Calculated properties

We ran r2SCAN+rVV10 on a surface Ni atom (bonded to 4 Si, and to N of the adsorbate; 0.1 Å above the adsorbate-free surface's top heavy atom) beside intact adsorbed benzotriazole on bare (010) surface of NiSi (space group Pnma, b < a and b < c) (θ = 0.89 nm⁻²) (remark: the thin slab distorts; the surface is metastable, as it has a lower form) and found that its minimum Ni–Si bond length is 2.25 Å, its longest Ni–Si bond is 2.37 Å and its bond length between surface Ni and adsorbate N is 2.13 Å.